DFT results

[HSE06] Ti2As [P-62m]: formation energy from the elements = -0.96 eV per atom
[PET-MAD-S 1.6 (machine-learned potential)] Y3AgAl5 [P-62m]: formation energy from the elements = -0.53 eV per atom
[r²SCAN] TiNb4CN4 [P-6m2]: formation energy from the elements = -1.18 eV per atom
[GGA-PBEsol] Cu2MgSiSe3Te [Cm]: formation energy from the elements = -0.44 eV per atom
[GGA-PBEsol] LaCu2Al3 [P6/mmm]: formation energy from the elements = -0.45 eV per atom
[vdW-DF3-opt2] NaAgZnSnS4 [I-4]: formation energy from the elements = -0.66 eV per atom
[r²SCAN] PtPdCu8 [P4/m]: formation energy from the elements = -0.09 eV per atom
[SevenNet-0 (machine-learned potential)] In2Al5P3Bi4 [R3m]: formation energy from the elements = -0.08 eV per atom